Calculated properties

formula & space group & theory & remark & formation energy [eV/atom] \\
\hline
PbSi$_{5}$C$_{6}$ & P31m & HSE06 hybrid DFT & doubtful: it includes the strain energy of another functional's geometry & 0.05 \\
Li2Pb & Cmcm & MACE-MPA-0 (machine-learned potential) & - & -0.29 \\
In4AlAsSb4 & R3m & rMS-RPBEl & doubtful: it includes the strain energy of another functional's geometry & -0.12 \\
Mg$_{3}$YCu$_{4}$ & P4/mmm & DFT-LDA & doubtful: it includes the strain energy of another functional's geometry & -0.04 \\
PdNiF6 & R-3 & revTPSS & doubtful: it includes the strain energy of another functional's geometry & -1.42 \\
AgInSn$_{2}$ & Pmm2 & DFT (PBEsol) & - & 0.03 \\
Ti2Fe3S4 & Cm & DFT-LDA & doubtful: it includes the strain energy of another functional's geometry & -0.80 \\
ZrAgGa$_{2}$ & P4/mmm & r2SCAN+SOC & - & -0.42 \\
Na$_{3}$ScO$_{3}$ & Pm-3m & DFT-LDA & - & -2.31 \\
YSc$_{2}$Al$_{3}$N$_{6}$ & P3m1 & PET-OMAD-S (machine-learned potential) & - & -1.56 \\
Ca$_{2}$MgO$_{3}$ & P-3m1 & DFT (PBEsol) & - & -2.91 \\
Lu$_{4}$CNO$_{2}$ & I4/mmm & OFR2 & doubtful: it includes the strain energy of another functional's geometry & -2.26 \\